{"compound": "monoclinic aluminium niobate", "system": "(001) surface, terminated by 2 O, with Al beneath", "method": "r²SCAN", "surface formation energy [J/m^2]": 0.9}
{"compound": "CaZn(CO3)2", "space_group": "R-3", "system": "(10-14) surface, ending in O over O and C", "method": "r²SCAN", "surface formation energy [J/m^2]": 0.5}
{"compound": "rhombohedral Mg₁₃Ir₃", "space_group": "R3̄c, no. 167", "system": "(112̄0) surface, terminated by a half layer of Mg, with 2 Mg beneath", "method": "r²SCAN", "surface formation energy [J/m^2]": 1.0}
{"compound": "tetragonal MgGa₂SnN₄", "space_group": "I4̄2m, no. 121", "system": "(101) surface, terminated by a half layer of Mg, with N beneath", "method": "r²SCAN", "surface formation energy [J/m^2]": 2.4}
{"compound": "rhombohedral Ca₄PtO₆", "space_group": "R3̄c, no. 167", "system": "(011̄2) surface, terminated by a half layer of O, with a half layer of PtO and Ca beneath", "method": "r²SCAN", "surface formation energy [J/m^2]": 1.8}
{"compound": "monoclinic Rb₃SmP₂S₈", "space_group": "P2₁, no. 4", "system": "(001) surface, Rb-terminated, with S beneath", "method": "r²SCAN+rVV10", "surface formation energy [J/m^2]": 0.2}
{"compound": "tetragonal SrCu₂O₄", "space_group": "I4₁/a, no. 88", "system": "(110) surface, terminated by a half layer of Sr, with O beneath", "method": "r²SCAN", "surface formation energy [J/m^2]": 1.4}
{"compound": "SrFe2OS2", "space_group": "Pmmn", "system": "(031) surface, ending in half a plane of O over 2 S", "method": "r²SCAN", "surface formation energy [J/m^2]": 0.7}
{"compound": "tetragonal HfTi₂Pd₄Sb₄", "space_group": "I4̄2m, no. 121", "system": "(101) surface, terminated by a half layer of Sb, with Pd beneath", "method": "r²SCAN", "surface formation energy [J/m^2]": 1.3}
{"compound": "beta-tantalum oxynitride", "system": "(001) surface, N-terminated, with O beneath", "method": "r²SCAN", "surface formation energy [J/m^2]": 1.9}
{"compound": "orthorhombic Si₂Te", "space_group": "Cmcm, no. 63", "system": "(010) surface, Te-terminated, with Si beneath", "method": "r²SCAN+rVV10", "surface formation energy [J/m^2]": 0.2}
{"compound": "monoclinic NiPtSb₄", "space_group": "P2/m, no. 10", "system": "(110) surface, terminated by 2 Sb, with NiPt beneath", "method": "r²SCAN", "surface formation energy [J/m^2]": 0.7}